1. amorphous Ga-Zn oxide (Ga:Zn = 5:1), O atom (bonded to 2 Ga and 1 Zn; 2.43 Å from the defect) at an O vacancy with one H 2.2 Å away (charge -1; as H on metal; the missing O was bonded to 2 Ga and 1 Zn; the metals nearest to the vacant site are Ga at 1.4 Å, Ga at 1.6 Å, Zn at 2.4 Å, Ga at 2.7 Å and Zn at 3.1 Å): DFT (r2SCAN) (remark: not checked against measurements; a learned potential made the glass; metals trap two of the electrons; without the cell's charged background, about 0.2 eV higher per unit of positive charge; with the core hole its sign may differ) O 1s binding energy shift without final-state effects, relative to the O average in the defect-free film 0.08 eV, initial-state chemical shift of the O 1s XPS binding energy from the same atom's defect-free value 0.36 eV
2. Zr at the coincidence interface of Cu(111) with Al-terminated wurtzite AlN(0001), one solute atom per 0.72 nm², matched at 13:9 surface cells, rotated by 13.9°, AlN strained by -2.2% and -2.2%: DFT (r2SCAN) (remark: not checked against measurements; an idealized interface, with no sites tried inside the AlN) min E_seg vs. substitutional solute in bulk Cu (E_seg < 0: segregation favored) -0.48 eV
3. amorphous In-Ga-Zn-O (In:Ga:Zn = 1:3:6), Zn atom (bonded to 4 O; 2.48 Å from the defect) at interstitial H (charge -1; as H on metal; nearest metals Zn at 1.7 Å, Ga at 1.7 Å, Zn at 2.5 Å, Zn at 2.9 Å and Zn at 3.1 Å): LAK on r2SCAN geometries (remark: such values missed their lab check; a learned potential made the glass; usually not the lowest form at this charge) ⁶⁷Zn quadrupolar coupling constant C_Q 20.0 MHz
4. reaction Al(CH3)(Cp)* → Al(Cp)* + CH3* on Al/Co-terminated CoAl(110): harmonic transition-state theory on r2SCAN+rVV10//rev-vdW-DF2 (remark: the same calculation in rev-vdW-DF2 missed its lab check on barriers; an adsorbate's ring lies on the surface, and has nearly left its metal; the slab's lower magnetic state isn't used) log10 of the rate constant of the forward reaction in s⁻¹ at 200 °C 0.5, log10 of the rate constant of the forward reaction in s⁻¹ at 300 °C 2.5, log10 of the rate constant of the forward reaction in s⁻¹ at 400 °C 3.8
5. amorphous In-Ga-Zn oxide (In:Ga:Zn = 2:3:1), In atom (bonded to 6 O at 2.08 to 2.35 Å), defect-free, quenched sample 3: DFT (r2SCAN) (remark: such values missed their lab check, which had only other elements; a learned potential made the glass) ¹¹⁵In NMR quadrupolar coupling parameter C_Q 197 MHz, EFG tensor asymmetry 0.53
6. SiBr3Cl adsorbed on the Si-terminated HfSi(210) surface (b < c < a): rev-vdW-DF2 (remark: this method missed its lab check on binding energies) free energy of adsorption with harmonic vibrational contributions at 200 °C and 10 Pa 0.42 eV, free energy of adsorption with harmonic vibrational contributions at 300 °C and 10 Pa 0.68 eV, free energy of adsorption with harmonic vibrational contributions at 400 °C and 10 Pa 0.93 eV
7. wurtzite-phase Al0.75Sc0.25N in which 2.08% vacancies on the cation sublattice are compensated by 2.08% vacancies on the nitrogen sublattice, unstressed, disorder represented by a single Al35Sc12N47 quasirandom cell: r2SCAN+rVV10 Bader charge of Sc (average) 1.89 e
8. reaction Co(Me-amd)2(g) + 8 H2O(g) → Co(s) + 4 CO2(g) + 4 HCN(g) + 15 H2(g), Me-amd: N,N'-dimethylacetamidinate: RPBE//rev-vdW-DF2 (remark: this method missed its lab check, putting depositions too far uphill) electronic energy change of the reaction, ΔE 8.63 eV, free energy change of the reaction at 200 °C, 1 bar of each gas -2.53 eV, free energy change of the reaction at 300 °C, 1 bar of each gas -4.21 eV, free energy change of the reaction at 400 °C, 1 bar of each gas -5.93 eV
9. α-quartz SiO2 (space group P3221), F on O's site next to Sn on Si's site, in its lowest form at each charge: DD-r2SCAN (remark: not checked against measurements) lowest principal elastic dipole moment at charge +1 and EF = Ev (positive sign: defect expands the lattice) -4.8 eV, intermediate principal value of the force dipole tensor (elastic dipole, positive for dilation of the crystal) in the +1 charge state, EF at the valence band top 0.7 eV, P_max(q = +1, EF = E_VBM), largest eigenvalue of the elastic dipole tensor (positive = expansion) 8.4 eV
10. Ru(0001), with a quarter layer of O in hcp hollows (2×2), Cl atom (in Cl3Si; bonded to Si; Cl-Si 2.02 Å) of the adsorbed product of the step Si2Cl6 → SiCl3* + SiCl3* (SiCl3 = trichlorosilyl), coverage 0.99 per nm²: r2SCAN+rVV10 (remark: the product may have lower forms) height relative to the topmost heavy atom of the surface before adsorption 3.8 Å
11. cleavage of SiHCl3* into SiHCl2* and Cl* on NiSi(111) with Ni/Si termination and 1.9 preadsorbed EtCp per nm², periodic surface cell of 1.54 square nanometres: harmonic transition-state theory on RPBE//rev-vdW-DF2 (remark: the layer rearranges into a higher form than its reference, and a lower one may exist; the reactant is unbound in this method, so this means little) log10 of the rate constant of the forward reaction in s⁻¹ at 200 °C -2.2, log10 of the rate constant of the forward reaction in s⁻¹ at 300 °C 0.3, log10 of the rate constant of the forward reaction in s⁻¹ at 400 °C 2.1
12. wurtzite AlN, zinc-germanium pair (Zn_{Al}–Ge_{Al}), global-minimum configuration found for each charge state: DD-r2SCAN (remark: not checked against measurements) Ω_rel at q = 0 4.0 Å^3, formation energy sensitivity to equibiaxial tensile strain in the (001) plane for the defect with charge 0, ∂E_form/∂ε -65 meV/%, dE_f/dε for uniaxial stress ∥ [100] (ε > 0 in tension, q = 0, min. over orientations) -27 meV/%, rate of change of the formation energy with uniaxial-stress tensile strain along [100], q = 0, highest value over orientations -20 meV/%